Calculations on tetragonal Ga$_{3}$Al$_{2}$As$_{3}$Sb$_{2}$(100) (I$\bar{4}$m2) (4.2-Å-thick slab) with PBE yield a mean NN distance of 2.484 angstrom, a film thickness measured between the outermost atomic centers of 3.213 angstrom and a minimum distance between any two atoms of 2.408 angstrom.
With PBE, we obtain for rhombohedral GaAlO$_{3}$(11$\bar{2}$0) (R3c) (4.9-Å-thick slab) (remark: doubtful: it includes the strain energy of another functional's geometry) an E$_{surf}$ of 1.5 J/m2.
Calculations on orthorhombic HInO$_{2}$(100) (Pmn2$_{1}$) (10.0-Å-thick slab) with PBE yield a CBM depth below vacuum of 5.0 eV.
Calculations on a neutral P self-interstitial (P$_{i}$) in hexagonal WP (P$\bar{6}$m2) (36-atom simulation cell) with PBEsol yield an electronic DOS in a window of about ±0.4 eV centered on the Fermi energy of 0.410 states/eV per atom.